DFT results

chalcopyrite zinc tin diarsenide (110) in I-42d, no. 122 | r2SCAN+rVV10 (remark: on (110), S next to Sn, H to As) | dissociation barrier of adsorbed H2S with the functional used in this calculation 0.11 eV | energy of the H2S splitting transition state in the functional used for this attempt -0.75 eV | dissociative adsorption energy of H2S (adjacent fragments) with the functional used in this run -1.38 eV